Computed values

We ran r2SCAN on HSE06 geometries on the (Ge_Al–Mg_Al) defect complex in wurtzite aluminum nitride (charge -1, spin 1/2, about C1 symmetry, nucleus: N with 3 Al at 1.87 to 1.89 Å and 1 Ge at 2.00 Å, 2.0 Å from the atom with the most spin) (remark: this charge is never the stable one; in a test radical the isotropic part was over 25% off the all-electron value) and found that its isotropic ¹⁴N hyperfine coupling a is 73.0 MHz and its axial ¹⁴N hyperfine coupling b (A∥ = a + 2b) is 5.41 MHz.